Calculated properties

vdW-DF-C09 run on Ba2BrClO2Zn (space group I4mm) finished: atomic volume = 20.7 Å³ per atom